Calculated properties

## CdMn2Br6 (P-31m), sheet, 2 layers
HISS results
CBM depth below vacuum: 3.10 eV